triclinic ZrHf3MgCa3O12 [P1, #1] by r²SCAN → smallest commensurate supercell area on Ge(001) with at most 2% strain 64 Å², misfit strain for the best simple lattice match to Ge(001) 1.4 %